DFT results

crystal; symmetry; theory; result
CaMn2(P2O7)2; P1; r2SCAN+U; "m_e*[010] 2.0 m0; effective mass of conduction electrons along a direction inclined 2° to the reciprocal lattice vector a* 32 m0"
OsTe2Cl12; P-1; r2SCAN+rVV10; "m_e* at 14° from b 9.2 m0; electron effective mass along a direction 24° from [11−1] 22 m0"
Ba2Bi2S5; C2/m; r2SCAN+rVV10; "effective mass of conduction electrons along a direction inclined 9° to the reciprocal lattice vector a* 0.18 m0; effective electron mass at 9° to the c direction 0.73 m0; m_e*[010] 2.4 m0"
C12H15Cl2NO2S; Cc; r2SCAN+rVV10; "m_e*[001] 17 m0; m_e*[010] 26 m0"